Calculated properties

Sr4AsNTe (No. 63)
functional: r²SCAN + SOC
remark: The undoped crystal's own electrons and holes change the coefficient by 10 μV/K or more up to 10¹⁹ per cm³ at 900 K, and the second set's often at heavier doping and lower temperature too. Those values hang on the gap, and on giving electrons and holes the same relaxation time. r2SCAN usually makes a gap too narrow. HSE06 gives these bands a gap of 1.13 eV
thermopower S (undoped, a direction, 300 K): -270 μV/K
Seebeck coefficient along b at zero doping and T = 300 K: -410 μV/K